Computed values

According to PBEsol on r2SCAN geometries, solute Os atoms in rhodium aluminide (RhAl) (Pm-3m) (rich limits from the elemental reference phases or the onset of spontaneous vacancy formation, neglecting secondary compound phases) (remark: the same calculation in r2SCAN missed its lab check; this route is in doubt) has a Rh-rich equilibrium activation enthalpy of diffusion via V_Al, with its most stable site as the zero of energy of 3.29 eV and a Q (V_Al mechanism, equilibrium, Al-rich, from the most stable site) of 9.10 eV. According to r²SCAN, solute Sc atoms in platinum dialuminide (PtAl2) (Fm-3m) (rich limits from the elemental reference phases or the onset of spontaneous vacancy formation, neglecting secondary compound phases) (remark: this method missed its lab check) has a Pt-rich equilibrium activation enthalpy of diffusion via V_Al, with its most stable site as the zero of energy of 1.84 eV and a Q (V_Al mechanism, equilibrium, Al-rich, from the most stable site) of 3.29 eV. According to RPBE on r2SCAN geometries, solute In atoms in purple plague (AuAl2) (Fm-3m) (rich limits from the elemental reference phases or the onset of spontaneous vacancy formation, neglecting secondary compound phases) (remark: the same calculation in r2SCAN missed its lab check) has an Au-rich equilibrium activation enthalpy of diffusion via V_Al, with its most stable site as the zero of energy of 1.54 eV and a Q (V_Al mechanism, equilibrium, Al-rich, from the most stable site) of 2.17 eV. At the optB86b-vdW on r2SCAN geometries level, solute Re atoms in nickel monoaluminide (NiAl) (Pm-3m) (rich limits from the elemental reference phases or the onset of spontaneous vacancy formation, neglecting secondary compound phases) (remark: the same calculation in r2SCAN missed its lab check; this route is in doubt) shows a Ni-rich equilibrium activation enthalpy of diffusion via V_Al, with its most stable site as the zero of energy of 2.53 eV and a Q (V_Al mechanism, equilibrium, Al-rich, from the most stable site) of 5.62 eV.